Task: estimate the MACE-MPA-0 (machine-learned potential) result for hexagonal iron germanide (uniaxially strained by -3% along [0001]).
Answer: energy relative to the unstrained cell 10.35 meV/atom and uniaxial stress, positive in tension -7.897 GPa

Task: estimate the r²SCAN result for Mg2SeS (space group P-4m2) (uniaxially strained by -2% along [100]).
Answer: energy relative to the unstrained cell 1.764 meV/atom and uniaxial stress, positive in tension -1.157 GPa

Q: What does GGA-PBEsol give for ZnCdHg3S2Te3 (space group Pm) (under biaxial strain of -0.5% in the (001) plane)?
A: The energy relative to the unstrained cell is 0.432 meV/atom and the mean in-plane stress, positive in tension is -0.408 GPa.

Task: estimate the PET-OMAD-S (machine-learned potential) result for CsCl-type IrAl (uniaxially strained by -0.75% along [001]).
Answer: energy relative to the unstrained cell 0.588 meV/atom and uniaxial stress, positive in tension -1.911 GPa

Task: estimate the MEAM (force field) result for V3Co7 (space group C2/m) (-1% biaxial strain in the (100) plane).
Answer: energy relative to the unstrained cell 1.882 meV/atom and mean in-plane stress, positive in tension -2.659 GPa

Q: What does MACE-MPA-0 (machine-learned potential) give for Y2Al3Si2 (space group C2/m) (under biaxial strain of -2.4% in the (100) plane)?
A: The energy relative to the unstrained cell is 13.12 meV/atom and the mean in-plane stress, positive in tension is -4.824 GPa.

Q: What does PET-OMat-S (machine-learned potential) give for BaEuCu2Se2F2 (space group P4mm) ((001) plane strained biaxially by +2%, remaining dimensions unchanged)?
A: The energy relative to the unstrained cell is 6.321 meV/atom and the mean in-plane stress, positive in tension is 2.474 GPa.

Task: estimate the CHGNet 0.3.0 (machine-learned potential) result for Sr2LaWO6 (space group C2/m) (under biaxial strain of -0.5% in the (001) plane).
Answer: energy relative to the unstrained cell 0.254 meV/atom and mean in-plane stress, positive in tension -0.520 GPa

Q: What does PET-OMat-S (machine-learned potential) give for PtCo4Ni3 (space group Pmm2) (under biaxial strain of -2% in the (010) plane)?
A: The energy relative to the unstrained cell is 7.275 meV/atom and the mean in-plane stress, positive in tension is -5.224 GPa.

Task: estimate the PET-OMat-S (machine-learned potential) result for LaPdCuZn (space group R3m) (under biaxial strain of -0.5% in the (0001) plane).
Answer: energy relative to the unstrained cell 0.401 meV/atom and mean in-plane stress, positive in tension -0.655 GPa

Q: What does MACE-MPA-0 (machine-learned potential) give for Mn2C (space group Pnnm) (under uniaxial strain of +1.6% in the [010] direction, other dimensions fixed)?
A: The energy relative to the unstrained cell is 1.778 meV/atom and the uniaxial stress, positive in tension is 3.729 GPa.

Q: What does DFT-LDA give for hexagonal tungsten disilicide (uniaxially strained by +1% along [0001])?
A: The energy relative to the unstrained cell is 1.372 meV/atom and the uniaxial stress, positive in tension is 3.549 GPa.

Q: What does SCAN+rVV10 give for Ba3CaAg4Se2Te2F4 (space group I4mm) (under biaxial strain of +2.4% in the (001) plane)?
A: The energy relative to the unstrained cell is 4.237 meV/atom and the mean in-plane stress, positive in tension is 1.225 GPa.

Q: What does HSE06+D3 give for LaFCl2 (space group P63/mmc) (under biaxial strain of +0.8% in the (0001) plane)?
A: The energy relative to the unstrained cell is 1.359 meV/atom and the mean in-plane stress, positive in tension is 1.214 GPa.

Task: estimate the PET-OMAD-S (machine-learned potential) result for W4Ta3Mo9 (space group Pm-3m) ((110) plane strained biaxially by +2.4%, remaining dimensions unchanged).
Answer: energy relative to the unstrained cell 30.71 meV/atom and mean in-plane stress, positive in tension 12.35 GPa

Q: What does MACE-MPA-0 (machine-learned potential) give for Zr2NbSi2 (space group P4/mbm) (-3.6% uniaxial strain along [110], other dimensions held)?
A: The energy relative to the unstrained cell is 21.51 meV/atom and the uniaxial stress, positive in tension is -11.15 GPa.

Q: What does r²SCAN give for Hf4ZrTi3O4 (space group Cm) (under biaxial strain of +1.6% in the (010) plane) (remark: doubtful)?
A: The energy relative to the unstrained cell is 8.304 meV/atom.

Task: estimate the GAM result for Cu4Zn2SiGeSe6Te2 (space group Pm) (strained +5.4% in shear between [010] and [100]).
Answer: energy relative to the unstrained cell 6.008 meV/atom and shear stress 1.427 GPa

Task: estimate the r2SCAN+D3(BJ) result for Zr2SnTiTe8 (space group C2/m) (+3% biaxial strain in the (001) plane, other dimensions held) (remark: doubtful).
Answer: energy relative to the unstrained cell 13.62 meV/atom

Q: What does PET-OMat-S (machine-learned potential) give for Rh2RuAl4 (space group R3m) (+2% biaxial strain in the (0001) plane, other dimensions held)?
A: The energy relative to the unstrained cell is 11.14 meV/atom and the mean in-plane stress, positive in tension is 5.778 GPa.

Q: What does r²SCAN give for NbP2 (niobium diphosphide) (space group C2/m) (under biaxial strain of -1% in the (010) plane)?
A: The energy relative to the unstrained cell is 4.125 meV/atom and the mean in-plane stress, positive in tension is -4.164 GPa.

Q: What does PET-OMAD-S (machine-learned potential) give for Sc5SiTe4 (space group I4/m) (+4.5% biaxial strain in the (001) plane, other dimensions held)?
A: The energy relative to the unstrained cell is 44.30 meV/atom and the mean in-plane stress, positive in tension is 5.746 GPa.

Task: estimate the r²SCAN result for chalcopyrite zinc tin phosphide (space group I-42d) (under biaxial strain of +2% in the (110) plane).
Answer: energy relative to the unstrained cell 8.623 meV/atom and mean in-plane stress, positive in tension 3.021 GPa

Q: What does revTPSS give for Mg6SnSiNF (space group F-43m) (uniaxially strained by -2.4% along [111])?
A: The energy relative to the unstrained cell is 3.768 meV/atom and the uniaxial stress, positive in tension is -2.825 GPa.

Task: estimate the r²SCAN result for Mg2SnSe4 (space group Fd-3m) ((001) plane strained biaxially by +1.6%, remaining dimensions unchanged).
Answer: energy relative to the unstrained cell 4.695 meV/atom and mean in-plane stress, positive in tension 1.883 GPa

Task: estimate the CHGNet 0.3.0 (machine-learned potential) result for RbZnAuTe2 (space group Cmme) (under biaxial strain of -1.2% in the (010) plane).
Answer: energy relative to the unstrained cell 0.461 meV/atom and mean in-plane stress, positive in tension -0.159 GPa

Q: What does PET-OMat-S (machine-learned potential) give for Co2Ru4Ni6Cu3 (space group C2/m) (uniaxially strained by -1.5% along [010])?
A: The energy relative to the unstrained cell is 2.265 meV/atom and the uniaxial stress, positive in tension is -4.181 GPa.

Task: estimate the GGA-PBEsol result for Na2CaHfTe4 (space group P2/m) (under biaxial strain of +2% in the (010) plane).
Answer: energy relative to the unstrained cell 4.428 meV/atom and mean in-plane stress, positive in tension 1.157 GPa

Task: estimate the PET-OMAD-S (machine-learned potential) result for CoNiV2Sb4 (space group P-3m1) (-0.75% biaxial strain in the (0001) plane).
Answer: energy relative to the unstrained cell 0.909 meV/atom and mean in-plane stress, positive in tension -1.082 GPa

Task: estimate the MACE-MPA-0 (machine-learned potential) result for NbRuCo4 (space group F-43m) (+0.75% biaxial strain in the (111) plane).
Answer: energy relative to the unstrained cell 1.556 meV/atom and mean in-plane stress, positive in tension 2.636 GPa

Q: What does rev-vdW-DF2 give for Ge2SeTe (space group Pmn21) (under biaxial strain of -1.2% in the (010) plane)?
A: The energy relative to the unstrained cell is 2.178 meV/atom and the mean in-plane stress, positive in tension is -1.082 GPa.

Q: What does GGA-PBEsol give for Al2InGa5As7Sb (space group Pm) (uniaxially strained by +0.5% along [001])?
A: The energy relative to the unstrained cell is 0.192 meV/atom and the uniaxial stress, positive in tension is 0.549 GPa.